HSE06 run on Ca and Ti co-doped wurtzite Al0.67Sc0.33N (2.08% and 2.08% of cation sites, respectively), no applied stress, one SQS realization with cell contents Al30Sc16TiCaN48, uniformly poled (one domain) (remark: not checked against measurements) finished: elastic tensor component C11 = 304 GPa, elastic tensor component C12 = 148 GPa, elastic tensor component C13 = 133 GPa, elastic tensor component C33 = 196 GPa, elastic tensor component C44 = 103 GPa
PBEsol run on Zn and Ti co-doped wurtzite AlN (16.7% and 16.7% of cation sites, respectively), (0001) film, +3% biaxial strain, one Al32Zn8Ti8N48 SQS, single-domain (remark: not checked against measurements) finished: elastic tensor component C11 = 285 GPa, elastic tensor component C12 = 112 GPa, elastic tensor component C13 = 115 GPa, elastic tensor component C33 = 184 GPa, elastic tensor component C44 = 100 GPa
HSE06 run on wurtzite Al0.67Sc0.33N with Si on 2.08% of the cation sites and C on 2.08% of the anion sites, stress-free, one quasi-random Al31Sc16SiCN47 cell, single domain (remark: not checked against measurements) finished: elastic tensor component C11 = 317 GPa, elastic tensor component C12 = 151 GPa, elastic tensor component C13 = 134 GPa, elastic tensor component C33 = 209 GPa, elastic tensor component C44 = 106 GPa
r2SCAN+rVV10 run on Sc-doped wurtzite AlN with Sc on 16.7% of cation sites, (0001) film, +2% biaxial strain, one Al40Sc8N48 SQS, single-domain (remark: not checked against measurements) finished: elastic tensor component C11 = 327 GPa, elastic tensor component C12 = 127 GPa, elastic tensor component C13 = 121 GPa, elastic tensor component C33 = 232 GPa, elastic tensor component C44 = 122 GPa